Simulation summary

## clean tungsten (110) surface, reaction Hf(NMe2)4 → C8H23HfN4* + H* (by C-H scission; Hf(NMe2)4 = tetrakis(dimethylamido)hafnium) at a full inhibitor layer of imidazole (bound by imidazole → C3H3N2* + ½ H2; 6.1 per nm²), less one molecule per cell,, 1.48 nm² supercell
rev-vdW-DF2//r2SCAN+rVV10 results
remark: not checked against measurements; a product has no bond to the surface, and might desorb; the inhibitors move aside, over an unknown barrier
adsorbed-product state energy with respect to the isolated reactants: -0.12 eV

## a-HfO2 with a surface OH coverage of 6.7 per nm², reaction O-[C3H9Si]* + HfI4 → O-HfI3* + [C3H9Si]I at a full inhibitor layer of (dimethylamino)trimethylsilane (bound by SiMe3(NMe2) + H* → SiC3H9* + C2H7N; 2.5 per nm²), 10 Pa gas pressure, 1.19 nm² cell
transition-state theory on r2SCAN+rVV10 results
remark: not checked against measurements; one patch of a glass that a learned potential made; with estimated vibrations
log10 of the net rate per site in s⁻¹ at 150 °C, for this reaction in the absence of competing ones: -15.9
log10 of the net rate per site in s⁻¹ at 250 °C, for this reaction in the absence of competing ones: -13.2
log10 of the net rate per site in s⁻¹ at 350 °C, for this reaction in the absence of competing ones: -11.3

## ruthenium (0001) with 100% of its fcc hollows filled by adsorbed H, reaction Ru(tmm)(CO)3 → C7H5O3Ru* + H* (by C-H scission; Ru(tmm)(CO)3 = tricarbonyl(trimethylenemethane)ruthenium), 10 Pa gas pressure, 1.01 nm² cell
transition-state theory on rev-vdW-DF2//r2SCAN+rVV10 results
remark: this method missed its lab check on sticking probabilities; another reaction may be faster; assumes that the H is carried off; with estimated vibrations
log10 of the net rate per site in s⁻¹ at 150 °C, for this reaction in the absence of competing ones: -19.7
log10 of the net rate per site in s⁻¹ at 250 °C, for this reaction in the absence of competing ones: -16.1
log10 of the net rate per site in s⁻¹ at 350 °C, for this reaction in the absence of competing ones: -13.7
log10 of the net rate per site in s⁻¹ at 450 °C, for this reaction in the absence of competing ones: -11.9

## amorphous Si3N4 with 4.3 NH2 and 4.3 NH per nm², carrying the product of N-H* + Ru(cymene)(chd) → N-Ru(cymene)(chd·H)*, reaction Ru(cymene)(chd·H)* + H2 → RuH(cymene)* + chd·H2, 1.16 nm² cell
rev-vdW-DF2//r2SCAN+rVV10 results
remark: not checked against measurements; its edge-sharing tetrahedra may be unusually reactive; one patch of a glass that a learned potential made; the reference surface relaxed to a lower form; the slab has a lower form; the surface rearranged as it relaxed
reaction energy from the separated reactants to the separated products: 1.13 eV

## a-SiO2 with a surface OH coverage of 4.1 per nm², (tert-butylimido)tris(dimethylamido)tantalum adsorbed on a full inhibitor layer of (dimethylamino)trimethylsilane (bound by SiMe3(NMe2) + H* → SiC3H9* + C2H7N; 2.8 per nm²), less one molecule per cell,, 1.45 nm² supercell
rev-vdW-DF2//r2SCAN+rVV10 results
remark: not checked against measurements; one patch of a glass that a learned potential made; the slab has a lower form
molecular E_ads, negative for exothermic adsorption: -0.69 eV

## 4H-SiC(0001) with 1 ML of H (one atop each surface Si), tricarbonyl(trimethylenemethane)ruthenium adsorbed, 0.98 nm² supercell
HSE06-D3(BJ)//r2SCAN+rVV10 results
remark: not checked against measurements; on the hexagonally stacked one of this polytype's two terraces
molecular E_ads, negative for exothermic adsorption: -0.45 eV

## bare NiSi(010), in the setting Pnma, whose b is the shortest axis, reaction Mo(CO)6 → Mo(CO)5* + CO*, 1.13 nm² cell
RPBE//r2SCAN+rVV10 results
remark: r2SCAN+rVV10 missed its lab check on barriers; a lower path may exist; the slab has a lower form
Ea from the adsorbed state: 0.14 eV
transition-state energy relative to the separated reactants: 0.92 eV

## amorphous MoO3, OH coverage 4.1 nm⁻² (native MoOx model), reaction C2H3O2* + H2O → AcOH + OH* at a full inhibitor layer of acetic acid (bound by AcOH + OH* → C2H3O2* + H2O; 4.1 per nm²), 10 Pa gas pressure, 1.46 nm² cell
transition-state theory on optB88-vdW//r2SCAN+rVV10 results
remark: r2SCAN+rVV10 missed its lab check on layers' densities and losses; an upper limit; from a constrained structure, not a true saddle; one patch of a glass that a learned potential made; the loss may only thin the layer; with estimated vibrations
log10 of the net rate per site in s⁻¹ at 150 °C, for this reaction in the absence of competing ones: 0.9
log10 of the net rate per site in s⁻¹ at 250 °C, for this reaction in the absence of competing ones: 1.4
log10 of the net rate per site in s⁻¹ at 350 °C, for this reaction in the absence of competing ones: 1.7
log10 of the net rate per site in s⁻¹ at 450 °C, for this reaction in the absence of competing ones: 1.9

## hydroxylated hexagonal La2O3(0001) (10.0 OH/nm²), reaction [C6H5N]H* + Hf(NMe2)4 → [C6H5N]Hf(NMe2)3* + HNMe2 (Hf(NMe2)4 = tetrakis(dimethylamido)hafnium) at a full inhibitor layer of aniline (bound by aniline + OH* → C6H6N* + H2O; 3.3 per nm²), less one molecule per cell,, 10 Pa gas pressure, 1.20 nm² cell
transition-state theory on rev-vdW-DF2//r2SCAN+rVV10 results
remark: not checked against measurements; the slab has a lower form; the surface has many forms, and lower ones may exist; with estimated vibrations
log10 of the net rate per site in s⁻¹ at 150 °C, for this reaction in the absence of competing ones: -10.0
log10 of the net rate per site in s⁻¹ at 250 °C, for this reaction in the absence of competing ones: -9.4
log10 of the net rate per site in s⁻¹ at 350 °C, for this reaction in the absence of competing ones: -9.0

## N-MoOCl3* on AlN(0001) (surface Al terminated by 75% NH2 and 25% NH3), formed by reaction of MoOCl4 with N-H* and elimination of HCl, reaction MoOCl3* + H2 → MoHOCl2* + HCl, 1.00 nm² supercell
rev-vdW-DF2//r2SCAN+rVV10 results
remark: not checked against measurements; the polar slab has an unscreened field; the precursor's own reaction is doubtful
adsorbed-product state energy with respect to the isolated reactants: 0.45 eV
reaction energy from the separated reactants to the separated products: 0.86 eV
energy cost of desorbing the volatile by-product: 0.41 eV

## amorphous Si2N2O (1.7 NH2/nm², 3.4 OH/nm², 3.4 NH/nm²), reaction O-H* + Mo(PhEt)2 → O-Mo(PhEt)(PhEt·H)* (Mo(PhEt)2 = bis(ethylbenzene)molybdenum), 10 Pa gas pressure, 1.18 nm² cell
transition-state theory on HSE06-D3(BJ)//r2SCAN+rVV10 results
remark: r2SCAN+rVV10 missed its lab check on sticking probabilities; a higher saddle may lie on the way; a lower path may exist; an unconfirmed saddle; from a constrained structure, not a true saddle; its edge-sharing tetrahedra may be unusually reactive; one patch of a glass that a learned potential made; the slab has a lower form
activation energy for reaction out of the adsorbed state from the Arrhenius equation at 250 °C: 1.56 eV
log10 of the first-order rate constant for reaction of the adsorbed species, in s⁻¹, at 250 °C: -3.2
log10(k_−1/s⁻¹) for the reverse step at 250 °C: 7.5
log₁₀ of the forward reaction rate per surface site (s⁻¹) at 250 °C, back reaction ignored: -7.8

## amorphous Al2O3 with 7.2 OH per nm², MoO2Cl2 adsorbed on a full inhibitor layer of (dimethylamino)dimethyl(octyl)silane (bound by SiMe2(nOct)(NMe2) + H* → SiC10H23* + C2H7N; 2.7 per nm²), 1.11 nm² cell
r2SCAN+rVV10 results
remark: one patch of a glass that a learned potential made; the slab has a lower form
closest approach of the molecule's O to any inhibitor H atom: 2.52 Å
vertical position of the precursor's Mo atom relative to the topmost non-hydrogen atom of the unperturbed layer, positive above: -3.2 Å
net QTAIM (Bader) charge of the adsorbed species: -0.03 e

## clean TiN(100) surface, reaction RuCpEt(CO)2 → Ru(C5H5)Et(CO)* + CO* (RuCpEt(CO)2 = dicarbonyl(cyclopentadienyl)(ethyl)ruthenium) at a full inhibitor layer of acetic acid (bound by AcOH → C2H3O2* + ½ H2; 5.6 per nm²), 10 Pa gas pressure, 1.78 nm² cell
transition-state theory on optB88-vdW//r2SCAN+rVV10 results
remark: not checked against measurements; an unconfirmed saddle; with estimated vibrations
log10 of the first-order rate constant for reaction of the adsorbed species, in s⁻¹, at 250 °C: -9.1

## bare molybdenum (Mo(110)) versus amorphous HfO2 with F at 6.7 per nm², initial uptake of MoOCl4 with no inhibitor, precursor supplied at 10 Pa
transition-state theory on r2SCAN+rVV10 (no better than guessing on published processes) results
remark: this method missed its lab check on sticking probabilities; first steps on ideal surfaces, not a film's selectivity; one patch of a glass that a learned potential made; the limits are for a further step that takes 1 s or no time; the slab has a lower form; this approach missed its lab check on selectivity; uptake on Mo(110) may be too high; uptake on fluorinated HfO2 may be too low
lower-bound estimate of lg[R(Mo(110))/R(fluorinated HfO2)], T = 400 °C: 0.5
lower-bound estimate of lg[R(Mo(110))/R(fluorinated HfO2)], T = 550 °C: 1.1
upper estimate of the decadic logarithm of the uptake-rate ratio of Mo(110) to fluorinated HfO2 at 400 °C: 3.0
upper estimate of the decadic logarithm of the uptake-rate ratio of Mo(110) to fluorinated HfO2 at 550 °C: 5.4

## Si(100)-(2×1) surface with one NH2 and one H per dimer and all NH2 groups aligned on one side of the row, reaction N-H* + RuO4 → N-RuO3(OH)*, 1.18 nm² supercell
r2SCAN+rVV10 results
remark: not checked against measurements
adsorbed-product state energy with respect to the isolated reactants: 0.10 eV

## bare Mo(110), reaction ZnEt2 → ZnEt* + Et* (ZnEt2 = diethylzinc) at a full inhibitor layer of butanethiol (bound by BuSH → C4H9S* + ½ H2; 5.9 per nm²), less one molecule per cell,, 1.54 nm² cell
r2SCAN+rVV10 results
remark: not checked against measurements; the top may be a constrained point on the way into the layer
transition-state energy relative to the separated reactants: -0.12 eV
inhibitor-induced shift in transition-state energy (inhibited minus uninhibited surface, each at its best site): 1.89 eV

## a-TiO2 (4.1 OH nm⁻²) bearing O-Ru(cymene)(chd·H)* from O-H* + Ru(cymene)(chd) → O-Ru(cymene)(chd·H)*, H2 adsorbed, 1.46 nm² supercell
optB88-vdW//r2SCAN+rVV10 results
remark: not checked against measurements; one patch of a glass that a learned potential made
molecular E_ads, negative for exothermic adsorption: -0.11 eV

## clean copper (111) surface, reaction C8H18O3P* + H2 → OctPO3H2 + H* at a full inhibitor layer of octylphosphonic acid (bound by OctPO3H2 → PC8H18O3* + ½ H2; 5.4 per nm²), 10 Pa gas pressure, 1.48 nm² cell
transition-state theory on r2SCAN+rVV10 results
remark: this method missed its lab check on layers' densities and losses; a higher saddle may lie on the way
log10(k_−1/s⁻¹) for the reverse step at 250 °C: 9.1
log10 of the fraction of impinging molecules that react at 250 °C: -11.4

## bare Co(0001), reaction CoCp(CO)2 → Co(CO)2* + C5H5* (CoCp(CO)2 = dicarbonyl(cyclopentadienyl)cobalt) at a full inhibitor layer of acetylacetone (enol) (bound by Hacac → C5H7O2* + ½ H2; 2.7 per nm²), 1.47 nm² cell
r2SCAN+rVV10 results
remark: not checked against measurements; the inhibitors move aside, over an unknown barrier
adsorbed-product state energy with respect to the isolated reactants: 0.76 eV

## dimerized (100) face of Si0.5Ge0.5 (2×1 reconstruction, every dimer atom singly H-terminated), reaction Ru(dmbd)(CO)3 → Ru(dmbd)(CO)2* + CO (Ru(dmbd)(CO)3 = tricarbonyl(2,3-dimethylbutadiene)ruthenium), 10 Pa gas pressure, 1.22 nm² cell
transition-state theory on rev-vdW-DF2//r2SCAN+rVV10 results
remark: not checked against measurements; one random arrangement of the alloy; with estimated vibrations
kB T² d ln k_des/dT for the gaseous product at 250 °C: 0.06 eV
log10 of the desorption rate constant of the gaseous product in s⁻¹ at 250 °C: 11.9

## wurtzite CoO(0001) with 5.7 bridging OH per nm² (a model of cobalt's native oxide), inhibitor layer of trimethoxy(propyl)silane (bound by Si(nPr)(OMe)3 + H* → SiC5H13O2* + CH4O), 1.40 nm² cell
rev-vdW-DF2//r2SCAN+rVV10 results
remark: r2SCAN+rVV10 missed its lab check on layers' densities and losses; this method nearly closes the oxide's gap
full-layer coverage, until sites run out or further molecules gain over 1.0 eV less than the first: 2.8 molecules per nm²

## amorphous WO3 with 4.1 OH per nm² (a model of tungsten's native oxide), reaction O-H* + Ru(PhEt)(Et-chd) → O-Ru(Et-chd)(PhEt·H)* (Ru(PhEt)(Et-chd) = (1-ethyl-1,4-cyclohexadiene)(ethylbenzene)ruthenium), 1.46 nm² cell, gas at 10 Pa
transition-state theory on r2SCAN+rVV10 results
remark: this method missed its lab check on sticking probabilities; a lower path may exist; an electron probably moves on adsorption; crowded by its periodic images; one patch of a glass that a learned potential made; the adsorbed molecule is an ion; with estimated vibrations
log10 of the prefactor of the reaction from the adsorbed state in s⁻¹ at 250 °C: 12.4
log10 of the first-order rate constant for reaction of the adsorbed species, in s⁻¹, at 250 °C: 5.4

## bare TiC(100), reaction Ru(tmm)(CO)3 → Ru(tmm)(CO)2* + CO* (Ru(tmm)(CO)3 = tricarbonyl(trimethylenemethane)ruthenium), 1.21 nm² cell
optB88-vdW//r2SCAN+rVV10 results
remark: r2SCAN+rVV10 missed its lab check on barriers; a lower, reacted state exists
Ea from the adsorbed state: 0.76 eV

## a-InGaZnO4 with a surface OH coverage of 6.9 per nm², reaction [C6H6N]* + Ru(tmm)(CO)3 → [C6H6N]Ru(tmm)(CO)2* + CO (Ru(tmm)(CO)3 = tricarbonyl(trimethylenemethane)ruthenium) at a full inhibitor layer of aniline (bound by aniline + OH* → C6H6N* + H2O; 4.3 per nm²), 1.16 nm² supercell
optB88-vdW//r2SCAN+rVV10 results
remark: not checked against measurements; from a constrained structure, not a true saddle; one patch of a glass that a learned potential made; the slab has a lower form
transition-state energy relative to the separated reactants: 3.17 eV
Ea from the adsorbed state: 3.90 eV